compound; symmetry; case; method; remark; result
Mg4Rh2PtAu; #166; +1% (0001) biaxial strain, out-of-plane dimension fixed; PET-OMAD-S (machine-learned potential); -; "energy relative to the unstrained cell 2.658 meV/atom; mean in-plane stress, positive in tension 2.735 GPa"
Ba2HgAs2; Cmc21; -0.8% biaxial strain in the (001) plane; DFT-PBEsol; -; "energy relative to the unstrained cell 0.965 meV/atom; mean in-plane stress, positive in tension -0.579 GPa"
Al7P2N3Sb2; #8; -; OFR2; -; density of states within about 0.4 eV of the Fermi level 0.127 states/eV per atom
Ta2SnS4Se2; #156; -; HSE06+D3(BJ); -; volume 21 Å³/atom
CaMgO4; #148; P-1 configuration, 50% heteroatomic pairs; DFT-r2SCAN; -; electron effective mass 1.30 m_e
V6NiBi2; #189; in the unit cell of Ti6NiBi2; BEEF-vdW; -; magnetic moment 0.0 μB/atom
Ba2BiVN4; #99; -; DFT-PBEsol; doubtful; formation energy -0.5 eV/atom
Ge3STe2; Cm; -; DFT-r2SCAN; -; "lattice constant a 7.778 Å; lattice constant b 4.068 Å; lattice constant c 9.876 Å; density 5.381 g/cm³; mean distance to the nearest neighbour 2.634 Å; β of the conventional cell 93.67 °"
InGaSe2; #227; -; DFT-PBEsol; -; "longitudinal speed of sound in a polycrystal 3.546 km/s; transverse speed of sound in a polycrystal 1.669 km/s; elastic Debye temperature 198.7 K"
Pd3ZnO6; Cmmm; -1.5% uniaxial strain along [010]; MN12-L; -; computed band gap 0.4 eV
LiNbPt2; #123; -; DFT-PBEsol; -; bulk modulus 153 GPa
IrPtNi2Al4; R-3m; -; PET-OMat-S (machine-learned potential); -; "shear modulus (Hill average) 37.17 GPa; Young's modulus (Hill average) 104.2 GPa; elastic constant C11 280.9 GPa; elastic constant C12 142.1 GPa; elastic constant C13 113.3 GPa; elastic constant C33 299.4 GPa"